According to PBE, AgNiAsI (R3m, rhombohedral) has a heat of formation of 0.0 eV atom⁻¹.
At the LDA level, beta-gallium selenide (P6₃/mmc, hexagonal) shows a heat of formation of -0.6 eV atom⁻¹. As measured, GaSe (phase not stated) has a formation enthalpy of -38 kcal/mol (298 K).
At the MACE-MPA-0 (machine-learned potential) level, IrCo2 (C2/c) shows a heat of formation of 0.0 eV atom⁻¹.
At the PET-MAD-S 1.6 (machine-learned potential) level, ordered In₀.₅Ga₀.₅Bi (R3̄m, rhombohedral) shows a heat of formation of 0.1 eV atom⁻¹.
According to PBE, MnFe₂Ni₃P₂ (C2, monoclinic) has a heat of formation of -0.4 eV atom⁻¹.
At the PBEsol level, Cs₄PtNiH₄ (P4/mmm, tetragonal) shows a heat of formation of -0.1 eV atom⁻¹.
At the r2SCAN level, Ta₆CN₂ (P3̄1m, trigonal) (ordering with P3̄1m symmetry, 33% of pairs unlike) shows a heat of formation of -0.9 eV atom⁻¹.
According to PBEsol, BeGeBi2 (P3m1) has a heat of formation of 0.3 eV atom⁻¹.
At the optB88-vdW level, WMo3Te8 (Pmm2) (remark: doubtful: it includes the strain energy of another functional's geometry) shows a heat of formation of -0.1 eV atom⁻¹.
At the PET-MAD-S 1.6 (machine-learned potential) level, CdMg3STe3 (Pmm2) shows a heat of formation of -1.1 eV atom⁻¹.
At the PET-MAD-S 1.6 (machine-learned potential) level, tantalum arsenide (P6̄m2, hexagonal) shows a heat of formation of -0.6 eV atom⁻¹.
At the MACE-MPA-0 (machine-learned potential) level, HgBiO₂ (R3̄m, rhombohedral) (remark: doubtful: it includes the strain energy of another functional's geometry) shows a heat of formation of -0.8 eV atom⁻¹.
At the r2SCAN+SOC level, Ru₂PS₂Br (P2₁, monoclinic) (remark: doubtful: it includes the strain energy of another functional's geometry) shows a heat of formation of -0.5 eV atom⁻¹.
According to PET-OMat-S (machine-learned potential), TaZr₂P₃ (I4/mmm, tetragonal) has a heat of formation of -1.0 eV atom⁻¹.
According to SevenNet-l3i5 (machine-learned potential), ZnHfO₃ (Cm, monoclinic) has a heat of formation of -2.5 eV atom⁻¹.
According to r2SCAN, Y₂TaNO₈ (Cm, monoclinic) (remark: doubtful: it includes the strain energy of another functional's geometry) has a heat of formation of -2.3 eV atom⁻¹.
At the PET-MAD-S 1.6 (machine-learned potential) level, Al₃NPSb (P3m1, trigonal) shows a heat of formation of -0.4 eV atom⁻¹.
According to PBE, ordered Al₀.₂Sc₀.₈N (R3̄m, rhombohedral) (remark: doubtful: it includes the strain energy of another functional's geometry) has a heat of formation of -1.8 eV atom⁻¹.
According to PBE, WTaS3Se (P3m1) (remark: doubtful: it includes the strain energy of another functional's geometry) has a heat of formation of -0.9 eV atom⁻¹.
At the PET-OMAD-S (machine-learned potential) level, Zr₃W₃Zn₄ (Amm2, orthorhombic) shows a heat of formation of 0.1 eV atom⁻¹.
At the PET-OMat-S (machine-learned potential) level, ordered Ta₀.₅Nb₀.₅N (Pm, monoclinic) shows a heat of formation of -1.1 eV atom⁻¹.
According to PBE, InAl₅N₆ (Cm, monoclinic) (remark: doubtful: it includes the strain energy of another functional's geometry) has a heat of formation of -1.1 eV atom⁻¹.
According to rev-vdW-DF2, B₂NAs (P6̄m2, hexagonal) has a heat of formation of 0.7 eV atom⁻¹.
At the PET-OMat-S (machine-learned potential) level, FeB (Cmcm) shows a heat of formation of -0.4 eV atom⁻¹. Measurements on FeB (Pnma) find a formation enthalpy of -71.13 kJ/mol (298 K).